1. SnBa25F54 (P1, No. 1): DFT-r2SCAN shear elastic modulus 22 GPa, modulus of elasticity 58 GPa
2. PdCu8Sn3 (Cmcm): DFT-r2SCAN shear elastic modulus 41 GPa, modulus of elasticity 110 GPa
3. Sn3CaO7 (P-1, No. 2): DFT-r2SCAN shear elastic modulus 63 GPa, modulus of elasticity 168 GPa
4. Nb3ScN6 (C2/m, No. 12): DFT-r2SCAN shear elastic modulus 60 GPa, modulus of elasticity 162 GPa
5. Ga6IrLi2As7 (C2, No. 5): r2SCAN+rVV10 shear elastic modulus 26 GPa, modulus of elasticity 69 GPa
6. CaSbAsO6 (P312): r2SCAN+rVV10 shear elastic modulus 65 GPa, modulus of elasticity 167 GPa
7. BaB2C2 (P4/mbm): DFT-r2SCAN shear elastic modulus 85 GPa, modulus of elasticity 207 GPa
8. SrMo2P3O12 (P-1, No. 2): r2SCAN+U shear elastic modulus 45 GPa, modulus of elasticity 107 GPa